{"compound": "a-In–Ga–Zn–O with cation ratio In:Ga:Zn = 3:1:1", "system": "In atom (bonded to 6 O; 3.82 Å from the defect) at an O vacancy holding one H (charge +1; as H on metal; the missing O was bonded to 3 In; nearest metals In at 2.1 Å, In at 2.1 Å, In at 2.1 Å, Ga at 3.5 Å and In at 3.8 Å)", "method": "DFT (r2SCAN)", "remark": "not checked against measurements; a learned potential made the glass; without the cell's charged background, about 0.2 eV higher per unit of positive charge; with the core hole its sign may differ", "In 1s binding energy shift in the initial-state approximation, relative to the In mean in the pristine film [eV]": 0.41, "initial-state In 1s core-level binding energy shift relative to the same atom in the defect-free structure [eV]": 0.43}
{"compound": "interstitial B at the (011) twin boundary in C54 TiSi2", "system": "0.88 solute atoms per nm², with a the shortest axis and c the longest", "method": "PBEsol + Landauer transport", "remark": "the same calculation in r2SCAN missed its lab check on pure metals' clean boundaries; may not be converged", "additional specific resistance due to the solute [fΩ m²]": 0.169, "areal resistance [fΩ m²]": 0.952, "R̄ [%]": 36.8, "Landauer conductance per unit area [×10¹⁵ S/m²]": 0.3864}
{"compound": "gaseous SeO2F", "system": "name: fluorodioxoselenium", "method": "binary-encounter-Bethe (BEB) theory on Hartree-Fock orbitals with an ωB97M-V threshold", "remark": "not checked against measurements; its ionization threshold is unsure", "maximum of the total ionization cross section σ_ion(E) for electron collisions [Å²]": 6.07, "electron ionization (EI) cross-section peak energy [eV]": 104}
{"compound": "Ir(111), with a quarter layer of O in fcc hollows (2×2)", "system": "N atom (bonded to 2 C and Zr; N-C 1.37 to 1.45 Å, N-Zr 2.15 Å; one of 2 alike) of intact adsorbed ZrCp(NMe2)3, coverage 0.98 per nm²", "method": "r2SCAN ΔSCF on r2SCAN+rVV10 geometries", "remark": "its lab check passed, but had no case like this", "N 1s core-electron binding energy (CEBE) from EF on a scale anchored to one measured line [eV]": 397.36}
{"compound": "bare monoclinic HfO2(001)", "system": "surface Hf atom (bonded to 4 O, and to O of the adsorbate; 0.8 Å below the adsorbate-free surface's top heavy atom) beside reacted MeOH (split into CH3O (on Hf) and H (on O)), coverage 0.95 per nm²", "method": "r2SCAN ΔSCF on r2SCAN+rVV10 geometries", "remark": "its lab check passed, but had no case like this; the surface is metastable, as it has a lower form; other products may be lower; less sure for a transition metal in a compound", "hafnium 4f7/2 core-electron binding energy shift (ΔCEBE) from the same level in the substrate [eV]": -0.35, "Hf 4f7/2 CLS in the initial-state approximation, relative to the substrate peak [eV]": -0.63, "final-state contribution to the Hf 4f7/2 core-level shift relative to the substrate peak [eV]": 0.28}
{"compound": "zinc blende gallium arsenide", "space_group": "F-43m, #216", "system": "Ga-site Sb (SbGa), charge +1, 1 unpaired electron, no free-carrier scattering", "method": "PBEsol (partly with r2SCAN force constants) + T-matrix and Boltzmann transport", "remark": "the same calculation in r2SCAN missed its lab check on dopants that give free carriers; the defect's scattering is probably a little low; leaves out scattering by the defect's spin or reorientation; from a small supercell, whose images affect the defect strongly", "κ_lat(300 K) at a defect concentration of 1×10¹⁷ cm⁻³ [W/m-K]": 35.8, "phonon heat conductivity for 1 × 10¹⁸ defects per cubic centimetre at 300 K [W/m-K]": 34.9, "lattice thermal conductivity at 300 K for a defect concentration of 1 × 10¹⁹ cm⁻³ [W/m-K]": 29.7, "lattice thermal conductivity at 300 K for a defect concentration of 1 × 10²⁰ cm⁻³ [W/m-K]": 18.6, "κ_lat(300 K) at a defect concentration of 1×10²¹ cm⁻³ [W/m-K]": 7.79}
{"compound": "gas-phase reaction ZnCpCl → ZnCl + Cp", "method": "a collision-limit estimate on PBE0-D3(BJ)", "remark": "not checked against measurements", "upper limit of log10 k∞ (k∞ in s⁻¹) at 200 °C": -10.6, "upper limit of log10 k∞ (k∞ in s⁻¹) at 300 °C": -5.4, "upper limit of log10 k∞ (k∞ in s⁻¹) at 400 °C": -1.7}
{"compound": "amorphous Si3N4, surface groups: 4.3 NH2/nm² + 4.3 NH/nm²", "system": "reaction N-H* + MoO2Cl2 → N-MoO2Cl* + HCl at a full inhibitor layer of HCOOH (bound by HCOOH + NH2* → CHO2* + NH3; 4.3 per nm²), less one molecule per cell,, 1.16 nm² cell, gas at 10 Pa", "method": "transition-state theory on r2SCAN+rVV10", "remark": "not checked against measurements; its edge-sharing tetrahedra may be unusually reactive; one patch of a glass that a learned potential made; the slab has a lower form; with estimated vibrations", "log₁₀ of the net reaction rate per surface site (s⁻¹) at 250 °C, side reactions ignored": -0.5, "log₁₀ of the net reaction rate per surface site (s⁻¹) at 400 °C, side reactions ignored": -0.3, "log₁₀ of the net reaction rate per surface site (s⁻¹) at 550 °C, side reactions ignored": -0.2}
{"compound": "wurtzite ZnO with Be on 25% of the cation sites", "system": "(0001) film at +2% biaxial strain, one quasi-random Zn36Be12O48 cell, single domain", "method": "r2SCAN+rVV10", "frozen-ion piezoelectric stress coefficient e33 [C/m²]": -0.58, "ion-relaxation contribution to e33 [C/m²]": 2.12, "clamped-ion elastic stiffness C33 [GPa]": 323}
{"compound": "a-In–Ga–Zn–O with cation ratio In:Ga:Zn = 1:1:2", "system": "O atom (bonded to 1 In and 3 Zn; 2.74 Å from the defect) at interstitial H (charge +1; as a hydroxyl; nearest metals Zn at 2.5 Å, Zn at 2.6 Å, Zn at 2.6 Å, Zn at 2.9 Å and Zn at 3.0 Å)", "method": "HSE06 on r2SCAN geometries", "remark": "such values missed their lab check; a learned potential made the glass; includes a lasting rearrangement of the glass", "¹⁷O NMR quadrupolar coupling parameter C_Q [MHz]": 2.05}
{"compound": "amorphous Ga-Zn-O with Ga:Zn = 1:2", "system": "O atom (neighbours Zn at 1.87 Å (which has 4 O), Zn at 1.88 Å (4 O), Zn at 1.93 Å (4 O); 2.84 Å from the defect) at an O vacancy holding one H (charge -1; as H on metal; the missing O was bonded to 4 Zn; nearest metals Zn at 1.6 Å, Zn at 1.8 Å, Zn at 1.9 Å, Zn at 2.1 Å and Zn at 2.9 Å)", "method": "LAK ΔSCF on r2SCAN geometries", "remark": "not checked against measurements; a learned potential made the glass; it may ionize in a larger cell; metals trap two of the electrons, and in HSE06 such forms are almost never as stable as charge +1; without the cell's charged background, about 0.2 eV higher per unit of positive charge", "ΔBE(O 1s) relative to the O mean in the defect-free film [eV]": -0.82}
{"compound": "perovskite LaAlO3", "system": "stress-free, space group Imma, pseudocubic axes a ≤ b ≤ c, single domain at 0 K and fixed strain", "method": "DFT-LDA", "remark": "not checked against measurements", "dielectric constant along c between fields of ±1 MV/cm": 25.6, "ΔPc at 1 MV/cm [μC/cm2]": 2.18, "Wst (1 MV/cm, E ∥ c) [J/cm³]": 1.09}
{"compound": "amorphous Ga-Zn-O with Ga:Zn = 1:1", "system": "Ga atom (neighbours O at 1.82, 1.83, 1.84 and 2.10 Å; nearest metal Ga at 2.83 Å; 2.32 Å from the defect) at an O vacancy (charge +1; the missing O was bonded to 3 Ga; nearest metals Ga at 1.9 Å, Ga at 2.3 Å, Zn at 2.8 Å, Ga at 3.0 Å and Zn at 3.4 Å)", "method": "HSE06 on r2SCAN geometries", "remark": "a learned potential made the glass; this form is never the stable one in HSE06", "Ns↑ − Ns↓ in the atom's PAW sphere [electrons]": 0.003, "p-orbital spin population in the atom's PAW sphere [electrons]": 0.004, "on-site d spin population (PAW sphere) [electrons]": 0.003}
{"compound": "the reaction SiI3N(C(CH3)(NCH3))(CH3)* → Me-amd* + SiI3* on Si-terminated IrSi(011) (axes b < a < c)", "system": "Me-amd: N,N'-dimethylacetamidinate", "method": "r2SCAN+rVV10//rev-vdW-DF2", "remark": "the same calculation in rev-vdW-DF2 missed its lab check; a lower, chelated state may have been missed; the path may rise further; a lower path, on which other bonds change too, may exist; only an estimate, as no saddle converged; further bonds break past the saddle", "ETS − EIS, with the adsorbed reactant as initial state [eV]": 0.54}
{"compound": "Zr(NEtMe)4 adsorbed on a free sheet of graphene", "system": "coverage 0.77 per nm², intact", "method": "rev-vdW-DF2//r2SCAN+rVV10", "remark": "not checked against measurements", "adsorption energy E_ads (negative = exothermic) [eV]": -0.74}
{"compound": "clean Co(0001) vs. SiOCH modelled as methylated a-SiO2 with 2.8 Si-CH3/nm² and 1.4 OH/nm²", "system": "initial uptake of bis(ethylcyclopentadienyl)ruthenium after the inhibitor bis(dimethylamino)dimethylsilane (100 Pa; a full layer wherever it stays), precursor at 10 Pa", "method": "transition-state theory on rev-vdW-DF2//r2SCAN+rVV10 (no better than guessing on published processes)", "remark": "this method missed its lab check on sticking probabilities; first steps on ideal surfaces, not a film's selectivity; one patch of a glass that a learned potential made; the slab may have a lower form; this approach missed its lab check on selectivity; uptake on Co(0001) may be too high; uptake on SiOCH may be too high", "log10 of the relative uptake rate on Co(0001) versus SiOCH at 150 °C": 28.1, "log10 of the relative uptake rate on Co(0001) versus SiOCH at 250 °C": 21.5, "log10 of the relative uptake rate on Co(0001) versus SiOCH at 350 °C": 17.3}
{"compound": "cubic indium phosphide", "space_group": "F-43m, #216", "system": "interstitial Pt atom (Pt_i), in the growth that favours it most, with chemical potentials relative to the elements of -1.37 eV for Pt", "method": "r2SCAN+rVV10 with HSE06 band edges", "remark": "a lower state may be missing; not checked against measurements", "E_f(q = +2, EF = E_VBM) [eV]": 2.35, "E_f(q = +1, EF = E_VBM) [eV]": 2.37, "E_f(q = 0, EF = E_VBM) [eV]": 2.83, "defect formation energy E^f for a mid-gap Fermi level [eV]": 2.83}
{"compound": "gas-phase reaction SiCl(CH3)3 + Si(OH)(OSiH3)3 → Si(OH)(CH3)3 + SiCl(OSiH3)3", "system": "second reactant: a molecular model of a lone silanol; surface modeled: silica", "method": "r2SCAN-D4//ωB97X-D3(BJ)", "remark": "not checked against measurements", "enthalpy of reaction at 298 K [kJ/mol]": 23.4}
{"compound": "Al(CH3)3I* → Al(CH3)3* + I* on Al/Sc-terminated Al3Sc(111)", "method": "harmonic transition-state theory on optB88-vdW//rev-vdW-DF2", "remark": "the same calculation in rev-vdW-DF2 missed its lab check on barriers; an adsorbate has partly split", "log10 of the forward rate coefficient in s⁻¹ at 200 °C": 11.0, "log10 of the forward rate coefficient in s⁻¹ at 300 °C": 11.2, "log10 of the forward rate coefficient in s⁻¹ at 400 °C": 11.3}
{"compound": "4H-silicon carbide", "system": "F–P defect pair (F_i–P_Si), 4H polytype, charge 0, on the Si site with 4 C at 1.88 to 1.89 Å, atom: C with 1 P at 1.85 Å, 3 Si at 1.87 to 1.98 Å and 1 F at 2.24 Å, 1.8 Å from the defect", "method": "HSE06 ΔSCF on r2SCAN geometries", "remark": "such values missed their lab check", "C 1s core-level shift relative to the same site in the perfect crystal [eV]": 0.57, "C 1s XPS chemical shift vs. the mean of all carbon sites in the defect-free crystal [eV]": 0.54}
{"compound": "reaction in water with H2O and Ti(OH)3(NHTi(OH)3) as reactants and Ti(OH)3(NH2) and Ti(OH)4 as products", "system": "undissociated molecules at 1 mol/L in pure water, no explicit solvent", "method": "r2SCAN-D4/SMD//B3LYP-D4", "remark": "checked against only a few measurements", "Gibbs free energy of reaction at 25 °C [kJ/mol]": -77.0}
{"compound": "ferroelectric Pca21-phase Hf0.5Zr0.5O2 with uncompensated V_O (3.12% of O sites)", "system": "stress-free, one quasi-random Hf16Zr16O62 cell, uniform polarization reversal with the polar and spacer layers swapping roles", "method": "HSE06 on r2SCAN+rVV10 geometries", "remark": "not checked against measurements", "polarization reversal barrier [meV per formula unit]": 60.4}
{"compound": "hydroxyl-terminated α-Al2O3(0001) (15.3 μ-OH/nm²)", "system": "band of the O-H stretch of hydrogen-bonded OH bonded to two Al (mixed with the O-H stretch of weakly hydrogen-bonded OH bonded to two Al; the highest in wavenumber of 3 such; one mode per cell) at the reacting site after the step O-H* + SiMe3Cl → O-SiMe3* + HCl, 1.4 nm² cell", "method": "r2SCAN+rVV10", "remark": "the product may have lower forms", "average length of the stretching bonds [Å]": 0.957, "longitudinal Cartesian force constant between the bonded atoms [eV/Å²]": 49.8, "fraction of the band's vibrational character from the assigned motion [%]": 77, "H···C hydrogen bond distance [Å]": 2.01}
{"compound": "cleavage of the Si–Si bond in the Si cluster model Si(SiH3)2(OH)-SiH3 by aqueous F⁻", "system": "6 further explicit waters, etchant at 1 mol/L, associative path", "method": "ωB97M-V/C-PCM//B3LYP-D4", "remark": "this method missed its lab check; no saddle was found, so a constrained structure stands in for it", "free energy of the Si–Si cleavage transition state TS2 at 25 °C relative to the reactants at infinite separation [kJ/mol]": 57.9}